Simulation summary

With PET-MAD-S 1.6 (machine-learned potential), we obtain for Li9Ge4 (space group P63/mmc) (-2.4% uniaxial strain along [0001]) a ΔE vs. the undeformed cell of 3.380 meV/atom and a σ_uniaxial (tensile > 0) of -2.993 GPa.
Calculations on trigonal In8NAs4Sb3 (space group P3m1, no. 156) with DFT (PBEsol) yield a volume per atom of 29 Å³/atom.
Calculations on tetragonal BaPbTi2O6 (space group P4mm, no. 99) with DFT (r2SCAN) (remark: doubtful) yield a c lattice constant of 8.104 angstrom.
With PET-OMat-S (machine-learned potential), we obtain for tetragonal Al2PSb (space group P-4m2, no. 115) (+2.4% uniaxial strain along [100], other dimensions held) a softest optical mode frequency at q = 0 (negative if unstable) of 99.18 cm⁻¹.